Computed values

α-GeSe, Cu_i center | HSE06 hybrid DFT | nearest-neighbour distance d_NN of Cu (neighbour: Ge), charge +1: 2.34 Å | nearest-neighbour distance d_NN of Cu (neighbour: Ge), charge -1: 2.36 Å